Simulation summary

Calculations on B on Si's site next to Mg on Si's site in 4H-SiC [P63mc] (4H polytype, charge -1, spin 1, on the quasi-cubic site of Si and the quasi-cubic site of Si, about C1 symmetry, nucleus: C with 3 Si at 1.85 to 1.86 Å and 1 Mg at 2.16 Å, 3.53 Å from the atom with the most spin) with PBEsol on HSE06 geometries (remark: the ground state is unsure) yield a ¹³C Fermi contact term a of 12.2 MHz, a ¹³C anisotropic hyperfine parameter b (A∥ = a + 2b) of 16.1 MHz and a ∫(ρ↑ − ρ↓) dV over the atom's Voronoi cell of 0.357 electrons.